Simulation summary

Compound & Symmetry & System & Method & Remark & Surface energy per unit area [J/m²] \\
\hline
monoclinic Ba$_{2}$CdB$_{2}$O$_{6}$(100) surface & C2/m, No. 12 & 8.5 Å thick film & HSE06 hybrid DFT & - & 0.68 \\
SrSnTeO6 & P312 & (11-20) surface, 8.0 Å film & rVV10 & doubtful: it includes the strain energy of another functional's geometry & 1.37 \\